Calculated properties

Task: estimate the r²SCAN result for Pt7Sb (Fm-3m).
Answer: phonon-limited resistivity at 300 K 57.0 μΩ cm